DFT results

## LiBeH3 (space group P-1, #2)
r²SCAN results
ε_∞ (r2SCAN): 3.16

## KBrF4 (space group I4/mcm)
r²SCAN results
ε_∞ (r2SCAN): 2.30

## PbHgF3 (space group Cmce, #64)
r²SCAN results
ε_∞ (r2SCAN): 3.97

## Na5VO4F2 (space group P2_1/c, #14)
r²SCAN results
ε_∞ (r2SCAN): 2.28

## MgAl2S4 (space group I-4)
r²SCAN results
ε_∞ (r2SCAN): 4.18

## Rb2GeSe3 (space group C2/m, #12)
r²SCAN results
ε_∞ (r2SCAN): 3.97

## AlP3O9 (space group P-6c2)
r²SCAN results
ε_∞ (r2SCAN): 2.31

## zinc-blende AlAs (space group F-43m)
r²SCAN results
ε_∞ (r2SCAN): 8.16
expt.: electronic permittivity 8.2 (zinc-blende)

## Ra2BaPoO6 (space group Fm-3m)
r²SCAN results
ε_∞ (r2SCAN): 4.10

## RbAgHgTe2 (space group I-4m2)
r²SCAN results
ε_∞ (r2SCAN): 8.19

## CaAl2S4 (space group I-4)
r²SCAN results
ε_∞ (r2SCAN): 4.33

## PbHfN2 (space group P4/nmm, #129)
r²SCAN results
ε_∞ (r2SCAN): 11.54